DFT results

| Crystal | Space group | System | Theory | CBM depth below vacuum [eV] |
|---|---|---|---|---|
| chalcopyrite magnesium silicon arsenide | I-42d | (1 1 0)-oriented surface, top layer As, then MgSi, from the bulk band edges | DFT (r2SCAN) | 3.80 |